According to transition-state theory on r2SCAN+rVV10, the reaction O-H* + HfCpCl3 → O-Hf(C5H5)Cl2* + HCl (HfCpCl3 = trichloro(cyclopentadienyl)hafnium) at a full inhibitor layer of (dimethylamino)trimethylsilane (bound by SiMe3(NMe2) + H* → SiC3H9* + C2H7N; 2.8 per nm²), less one molecule per cell, on amorphous SiO2 with 4.1 OH per nm² (1.45 nm² cell, gas at 10 Pa) (remark: not checked against measurements; one patch of a glass that a learned potential made; the slab has a lower form; with estimated vibrations) has a lg(k$_{des}$/s⁻¹) for gaseous product desorption, T = 250 °C of 12.5 and a log10 of the reaction probability at 250 °C of -6.0.
At the transition-state theory on r2SCAN+rVV10 level, the reaction C3H9OSi* + H2 → C3H10OSi + H* at a full inhibitor layer of (diethylamino)trimethylsilane (bound by SiMe3(NEt2) + H* → SiC3H9* + C4H11N; 2.7 per nm²) on a-Al$_2$O$_3$ (7.2 OH/nm²) (1.11 nm² cell, gas at 10 Pa) (remark: this method missed its lab check on layers' densities and losses; one patch of a glass that a learned potential made; the slab has a lower form) shows a lg(k$_{des}$/s⁻¹) for gaseous product desorption, T = 250 °C of 7.3 and a log10 of the reaction probability at 250 °C of -19.4.
According to transition-state theory on r2SCAN+rVV10, the reaction [C6H6N]* + HfCp2Me2 → Me* + [C6H6N]Hf(C5H5)2Me (HfCp2Me2 = bis(cyclopentadienyl)dimethylhafnium) at a full inhibitor layer of aniline (bound by aniline + OH* → C6H6N* + H2O; 4.2 per nm²) on amorphous HfO2 with 6.7 OH per nm² (1.19 nm² cell, gas at 10 Pa) (remark: not checked against measurements; one patch of a glass that a learned potential made; with estimated vibrations) has a lg(k$_{des}$/s⁻¹) for gaseous product desorption, T = 250 °C of 11.0 and a log10 of the reaction probability at 250 °C of -23.9.
At the transition-state theory on r2SCAN+rVV10 level, the reaction N-H* + Ru(EtCp)2 → N-Ru(EtCp)* + EtCpH (Ru(EtCp)2 = bis(ethylcyclopentadienyl)ruthenium) at a full inhibitor layer of 1,2,4-triazole (bound by triazole + NH2* → C2H2N3* + NH3; 3.4 per nm²) on a-Si$_3$N$_4$ with 4.3 NH$_2$/nm² and 4.3 NH/nm² (1.16 nm² cell, gas at 10 Pa) (remark: not checked against measurements; its edge-sharing tetrahedra may be unusually reactive; one patch of a glass that a learned potential made; the slab has a lower form; with estimated vibrations) shows a lg(k$_{des}$/s⁻¹) for gaseous product desorption, T = 250 °C of 10.6 and a log10 of the reaction probability at 250 °C of -27.7.
At the transition-state theory on HSE06-D3(BJ)//r2SCAN+rVV10 level, the reaction Si-H* + Hacac → Si-acac* + H2 (Hacac = acetylacetone (enol)) on Si(100)-(2×1), with one H on each dimer atom (1.18 nm² cell, gas at 10 Pa) (remark: not checked against measurements) shows a lg(k$_{des}$/s⁻¹) for gaseous product desorption, T = 250 °C of 12.4.
According to transition-state theory on optB88-vdW//r2SCAN+rVV10, the reaction [C6H6N]* + MoCl5 → Cl* + [C6H6N]MoCl4 at a full inhibitor layer of aniline (bound by aniline + OH* → C6H6N* + H2O; 2.7 per nm²), less one molecule per cell, on amorphous TiO2 with 4.1 OH per nm² (1.46 nm² cell, gas at 10 Pa) (remark: not checked against measurements; in the adsorbed product the ligand only bridges to the surface; one patch of a glass that a learned potential made; the separated products may be too high; with estimated vibrations) has a lg(k$_{des}$/s⁻¹) for gaseous product desorption, T = 400 °C of 12.6.